Simulation summary

Cd₃ZnTe₄ (Cm, No. 8), (001) biaxial strain, ε = +3% by LDA -> effective mass of electrons 0.06 mₑ
BaSrTi2O6 (P4/mmm), +3% uniaxial strain along [001], other dimensions held by GGA-PBEsol -> effective mass of electrons 0.57 mₑ
Tl₂FBr (P4/mmm, No. 123) by GGA-PBE -> effective mass of electrons 0.41 mₑ
HfF₂I₂ (Cmmm, No. 65), at 1.5 GPa by PBE+D3(BJ) (remark: doubtful) -> effective mass of electrons 1.11 mₑ